First-principles data

Ta8Ir (space group I4/mmm) | r2SCAN meta-GGA | elastic stiffness constant C11: 318 GPa | elastic stiffness constant C12: 163 GPa | elastic stiffness constant C13: 186 GPa | elastic stiffness constant C33: 290 GPa | elastic stiffness constant C44: 72.0 GPa | elastic stiffness constant C66: 64.3 GPa